[HSE] rhombohedral CdIn2SnO6 [R3, No. 146], lead at the indium position (Pb_{In}) (site 1 of 2), 1-in-6 replacement (remark: doubtful: it includes the strain energy of another functional's geometry): substitution energy E_sub = 2.90 eV